At the CCSD(T)//ωB97X-D3(BJ) level, the gas-phase ion-pair formation e⁻ + SiF(OH)3 → Si(OH)3⁺ + F⁻ + e⁻ (remark: not checked against measurements) shows a thermodynamic threshold (T = 0 K) of 10.46 eV.

At the B2GP-PLYP-D3(BJ)//ωB97X-D3(BJ) level, the gas-phase dissociative electron attachment e⁻ + Nb(NMe2) → Nb⁻ + NMe2 (remark: not checked against measurements; an atom's spin-orbit lowering may be too small) shows a thermodynamic threshold (T = 0 K) of 2.90 eV.

According to CCSD(T)//ωB97X-D3(BJ), the gas-phase dissociative electron attachment e⁻ + AlH(tBu) → AlH⁻ + tBu (remark: not checked against measurements) has a thermodynamic threshold (T = 0 K) of 1.21 eV.

According to ωB97M-V//ωB97X-D3(BJ), the gas-phase dissociative electron attachment e⁻ + CoCl2(OH2) → CoCl(OH2) + Cl⁻ (remark: not checked against measurements) has a thermodynamic threshold (T = 0 K) of 0.17 eV.

At the ωB97M-V//ωB97X-D3(BJ) level, the gas-phase ion-pair formation e⁻ + GeHMe3 → GeMe3⁺ + H⁻ + e⁻ (remark: not checked against measurements) shows a thermodynamic threshold (T = 0 K) of 9.08 eV.

At the ωB97M-V//ωB97X-D3(BJ) level, the gas-phase dissociative ionization e⁻ + InH(NMe2)2 → In(NMe2)2 + H⁺ + 2 e⁻ (remark: not checked against measurements) shows a thermodynamic threshold (T = 0 K) of 16.47 eV.

At the r2SCAN-D4//ωB97X-D3(BJ) level, the electron-attachment-induced fragmentation of vapor-phase TeO₂F₂ into TeO₂F⁻ and neutral F (remark: not checked against measurements) shows a thermodynamic threshold (T = 0 K) of -0.79 eV.

According to ωB97M-V//ωB97X-D3(BJ), the gas-phase dissociative ionization e⁻ + CrO2H(OiPr) → Cr(O)H(OiPr) + O⁺ + 2 e⁻ (remark: not checked against measurements; the double hybrid and the other functionals disagree) has a thermodynamic threshold (T = 0 K) of 18.09 eV.

At the r2SCAN-D4//ωB97X-D3(BJ) level, the gas-phase dissociative ionization e⁻ + IrCp(CO)(py) → IrCp(py)⁺ (rearranged) + CO + 2 e⁻ (py: pyridine) (remark: not checked against measurements) shows a thermodynamic threshold (T = 0 K) of 8.27 eV.

According to B2GP-PLYP-D3(BJ)//ωB97X-D3(BJ), the gas-phase electron-impact reaction e + As(SiH₃)₂ → As(SiH₃)⁺ + SiH₃ + 2e with rearrangement of the cation (remark: not checked against measurements) has a thermodynamic threshold (T = 0 K) of 10.93 eV.

According to CCSD(T)//ωB97X-D3(BJ), the gas-phase dissociative ionization e⁻ + Ru(CNMe) → Ru⁺ + CNMe + 2 e⁻ (CNMe: methyl isocyanide) (remark: not checked against measurements; a large triples correction; an atom's spin-orbit lowering may be too small) has a thermodynamic threshold (T = 0 K) of 8.98 eV.

At the r2SCAN-D4//ωB97X-D3(BJ) level, the gas-phase dissociative electron attachment e⁻ + SeH(OEt) → Se(OEt)⁻ + H (remark: not checked against measurements) shows a thermodynamic threshold (T = 0 K) of 1.13 eV.

At the B2GP-PLYP-D3(BJ)//ωB97X-D3(BJ) level, the gas-phase dissociative electron attachment e⁻ + Ta(O)Me2 → Ta(O)Me⁻ + CH3 (remark: not checked against measurements) shows a thermodynamic threshold (T = 0 K) of 2.14 eV.

According to ωB97M-V//ωB97X-D3(BJ), the CH₃CHCl + H⁺ + 2e⁻ channel in the electron ionization of gas-phase C₂H₅Cl (parent molecule: chloroethane) has a thermodynamic threshold (T = 0 K) of 17.55 eV.

At the r2SCAN-D4//ωB97X-D3(BJ) level, the electron-attachment-induced fragmentation of vapor-phase NH₂I into NH₂⁻ and neutral I (remark: not checked against measurements) shows a thermodynamic threshold (T = 0 K) of 1.17 eV.

At the PBE0-D3(BJ)//ωB97X-D3(BJ) level, the gas-phase dissociative ionization e⁻ + AlCl2(OPh) → AlCl2 + OPh⁺ + 2 e⁻ (remark: not checked against measurements) shows a thermodynamic threshold (T = 0 K) of 12.58 eV.